Computed values

We ran PBEsol on Cu2NiZr (Cm, monoclinic) and found that its enthalpy of formation is -0.26 eV per atom.
We ran r2SCAN on AuCrMg2 (P4/mmm, tetragonal) and found that its net magnetic moment μ is 0.36 Bohr magnetons per atom.
We ran r2SCAN on Ir2Sc6B (Immm, orthorhombic) and found that its mass density is 6.60 g/cc, its energy relative to competing phases is 79 meV/atom, its atomisation energy per atom is 5.65 eV per atom and its total DOS at the Fermi energy is 0.50 per eV per atom.
We ran r2SCAN on Sn3Pd4Co2Sc3 (I4/mmm, tetragonal) (remark: the magnetic order is undecided) and found that its net magnetic moment μ is 0.21 Bohr magnetons per atom.